DFT results

compound; space group; theory; result
Mn1 Rb2 S4 V1; Fddd, #70; r2SCAN+rVV10; VB1–VB2 splitting in the spin channel of the VBM 0.00 eV
Pt1 Rh1 Sn1; P63/mmc, #194; r²SCAN; density of states at the Fermi level 0.33 per eV per atom
Ag5 In1 Sr12; Immm, #71; r²SCAN; volume 38 Å³ per atom
Na2 S6 Sr2 U1; C2/m, #12; r2SCAN+rVV10; "6d-projected electron count per U site in the occupied bands 2.9; 5f-projected electron count per U site in the occupied bands 2.7; normalized first moment of the occupied U 5f projected density of states about the VBM -1.03 eV; 3p-projected electron count per S site in the occupied bands 4.8; normalized first moment of the occupied S 3p projected density of states about the VBM -1.41 eV"
Co5Mn3O16; Cm; r2SCAN+U; "electron effective mass along b 13 mₑ; electron m* at 22° relative to the a–b plane normal 33 mₑ"
cuspidine-type Gd4Ga2O9; -; HSE06; calculated electronic band gap 5.2 eV
NaLi2IBr2; Cmc21; r2SCAN+rVV10 shifted to the HSE06 gap; "n∞ 1.70; high-frequency relative permittivity 2.88; 589 nm refractive index 1.73; birefringence Δn at long wavelengths 0.010; birefringence at 589 nm 0.011; Vd 33"
C9H12ClN3O3Zn; P-1, #2; r2SCAN+rVV10; "hole effective mass at 10° from the b axis 2.9 mₑ; hole effective mass at 8° from the normal to the ab plane 11 mₑ; effective mass of holes at 8° to the bc-plane normal 43 mₑ"
MnFe3Ga2; C2/c; r²SCAN; "average net Bader charge per Mn atom 0.31 e; average net Bader charge per Fe atom -0.05 e; average net Bader charge per Ga atom -0.08 e"
Ga2 Pd2 Sr1; P4/nmm, #129; r²SCAN; "unscreened Drude plasma energy 5.00 eV; minimum unscreened ħω_p over polarizations 3.56 eV; lowest volume plasmon energy Ep 11.64 eV; LSPR quality factor −ε′/ε″ (λ = 633 nm) 1.4; opaque-surface solar absorptance α_sol 27 %; T_lum (film thickness 10 nm) 41 %"
C2I2F4; P21/c; r2SCAN+rVV10; splitting of the top two valence bands 0.00 eV
C6H6N2O8U; Pc, #7; r2SCAN+SOC; "hole-band spin splitting 3 meV; coefficient α of the SOC-induced valence-band spin splitting 0.07 eV Å; SOC-induced conduction-band spin splitting 14 meV; spin-splitting parameter α of the conduction band 0.08 eV Å"